DFT results

r2SCAN+rVV10 with HSE06 band edges predicts that the P4_2/mnm MgF2(100)/Fddd Sc2Se3(001) heterojunction has a valence offset (film less substrate) of -6.49 eV and a conduction offset (film less substrate) of 1.90 eV.
r2SCAN+rVV10 with HSE06 band edges gives the C2/c Ta2O5(100)/P6_3/mmc InGaO3(0001) heterojunction a valence offset (film less substrate) of 0.468 eV and a conduction offset (film less substrate) of 1.86 eV.
r2SCAN+rVV10 with HSE06 band edges gives Pnma SrSnO3(010) on C2/m Al2O3(100) a valence offset (film less substrate) of 0.128 eV and a conduction offset (film less substrate) of -2.94 eV.
r2SCAN+rVV10 with HSE06 band edges predicts that P-3m1 MgI2(0001) on Fm-3m Rb2Se(111) has a valence offset (film less substrate) of -3.03 eV and a conduction offset (film less substrate) of -1.53 eV.
r2SCAN+rVV10 with HSE06 band edges predicts that the Ibam Na3AgO2(001)/Pm-3m PbTiO3(100) heterojunction has a valence offset (film less substrate) of -0.377 eV and a conduction offset (film less substrate) of -0.789 eV.
r2SCAN+rVV10 with HSE06 band edges predicts that Fm-3m Li2Se(110) on Pm-3m Ca3SnO(110) has a valence offset (film less substrate) of -3.51 eV and a conduction offset (film less substrate) of -0.0696 eV.
r2SCAN+rVV10 with HSE06 band edges gives P-3m1 MgI2(0001) on P21 Te2O5(10-1), fit 2 a valence offset (film less substrate) of 1.64 eV and a conduction offset (film less substrate) of 2.44 eV.
r2SCAN+rVV10 with HSE06 band edges predicts that the Fm-3m SrO(100)/I4/mmm Ba2ZrS4(001) heterojunction has a valence offset (film less substrate) of -0.643 eV and a conduction offset (film less substrate) of 2.77 eV.
r2SCAN+rVV10 with HSE06 band edges predicts that F-43m ZnS(110) on R-3m Ba2NF(10-14) has a valence offset (film less substrate) of -0.257 eV and a conduction offset (film less substrate) of 1.31 eV.
r2SCAN+rVV10 with HSE06 band edges gives the Pnma YAlO3(001)/Fd-3m Si(110) heterojunction a valence offset (film less substrate) of -4.52 eV and a conduction offset (film less substrate) of 1.72 eV.
r2SCAN+rVV10 with HSE06 band edges predicts that Fd-3m MgSc2S4(110) on F-43m BeSe(110) has a valence offset (film less substrate) of -1.04 eV and a conduction offset (film less substrate) of -1.77 eV.
r2SCAN+rVV10 with HSE06 band edges predicts that the F-43m InSb(110)/Fm-3m CaTe(100) heterojunction has a valence offset (film less substrate) of 0.779 eV and a conduction offset (film less substrate) of -1.16 eV.
r2SCAN+rVV10 with HSE06 band edges gives the F-43m CuI(100)/P2_1/c NdSe2(100) heterojunction (remark: 4f levels left out) a valence offset (film less substrate) of -0.0669 eV and a conduction offset (film less substrate) of 2.04 eV.
r2SCAN+rVV10 with HSE06 band edges gives the Pnma SrHfO3(010)/Pm-3m PbTiO3(100) heterojunction a valence offset (film less substrate) of -1.03 eV and a conduction offset (film less substrate) of 2.01 eV.
r2SCAN+rVV10 with HSE06 band edges gives the I4_1/amd YVO4(100)/P6_3/mmc GaS(0001) heterojunction a valence offset (film less substrate) of -2.51 eV and a conduction offset (film less substrate) of -0.337 eV.
r2SCAN+rVV10 with HSE06 band edges predicts that the R-3c InF3(10-14)/R-3c Al2O3(11-23) heterojunction has a valence offset (film less substrate) of -3.27 eV and a conduction offset (film less substrate) of -5.03 eV.
r2SCAN+rVV10 with HSE06 band edges gives Fm-3m NaF(100) on P63/m LaBr3(11-20) a valence offset (film less substrate) of -0.625 eV and a conduction offset (film less substrate) of 3.81 eV.
r2SCAN+rVV10 with HSE06 band edges gives the Fd-3m ZnGa2O4(111)/Pn-3m Cu2O(111) heterojunction, fit 2 a valence offset (film less substrate) of -1.57 eV and a conduction offset (film less substrate) of 0.901 eV.
r2SCAN+rVV10 with HSE06 band edges gives the P6_3/mmc InGaO3(0001)/C2/c BiO2(100) heterojunction a valence offset (film less substrate) of -0.248 eV and a conduction offset (film less substrate) of 0.740 eV.
r2SCAN+rVV10 with HSE06 band edges gives the Pnma NaMgF3(010)/I4_1/amd TiO2(101) heterojunction, fit 3 a valence offset (film less substrate) of -2.23 eV and a conduction offset (film less substrate) of 3.79 eV.
r2SCAN+rVV10 with HSE06 band edges gives the Fm-3m KF(100)/P2/c GdTaO4(001) heterojunction (remark: 4f levels left out) a valence offset (film less substrate) of -1.68 eV and a conduction offset (film less substrate) of 1.11 eV.
r2SCAN+rVV10 with HSE06 band edges gives I41/a CaWO4(112) on P61 In2Se3(10-10) a valence offset (film less substrate) of -2.71 eV and a conduction offset (film less substrate) of 1.01 eV.
r2SCAN+rVV10 with HSE06 band edges gives the Fm-3m CaSe(100)/Ia-3 Y2O3(110) heterojunction a valence offset (film less substrate) of 2.46 eV and a conduction offset (film less substrate) of -0.375 eV.
r2SCAN+rVV10 with HSE06 band edges gives Fd-3m La2Hf2O7(110) on Fd-3m La2Zr2O7(110) a valence offset (film less substrate) of 0.102 eV and a conduction offset (film less substrate) of 0.459 eV.
r2SCAN+rVV10 with HSE06 band edges predicts that the P4_12_12 SiO2(001)/P4_12_12 TeO2(100) heterojunction has a valence offset (film less substrate) of -2.12 eV and a conduction offset (film less substrate) of 1.31 eV.
r2SCAN+rVV10 with HSE06 band edges predicts that P-3m1 La2O3(0001) on Ia-3 Lu2O3(110) has a valence offset (film less substrate) of 0.383 eV and a conduction offset (film less substrate) of -0.0585 eV.
r2SCAN+rVV10 with HSE06 band edges gives the Ia-3 La2O3(110)/F-43m BP(110) heterojunction a valence offset (film less substrate) of -1.09 eV and a conduction offset (film less substrate) of 1.87 eV.
r2SCAN+rVV10 with HSE06 band edges gives the P6_3/mmc BN(0001)/F-43m ZnS(110) heterojunction a valence offset (film less substrate) of -0.0571 eV and a conduction offset (film less substrate) of 2.06 eV.
r2SCAN+rVV10 with HSE06 band edges gives the Pnma YAlO3(110)/Cmce Bi2TeO6(110) heterojunction a valence offset (film less substrate) of -0.310 eV and a conduction offset (film less substrate) of 4.08 eV.
r2SCAN+rVV10 with HSE06 band edges predicts that the P6_3mc GaN(10-10)/P6_3mc BeO(10-10) heterojunction, fit 3 has a valence offset (film less substrate) of 2.31 eV and a conduction offset (film less substrate) of -4.09 eV.
r2SCAN+rVV10 with HSE06 band edges gives the C2/m Al2O3(100)/Fd-3m Si(110) heterojunction a valence offset (film less substrate) of -2.28 eV and a conduction offset (film less substrate) of 3.24 eV. Experimentally, the interface of Si with Al2O3 has a valence band offset of 2.9 eV (in size, film) and a conduction band offset of 2.15 eV (Al2O3's edge is the higher, film, internal photoemission).
r2SCAN+rVV10 with HSE06 band edges predicts that the P3_221 SiO2(10-10)/Pbca HfO2(010) heterojunction has a valence offset (film less substrate) of -0.455 eV and a conduction offset (film less substrate) of 1.40 eV.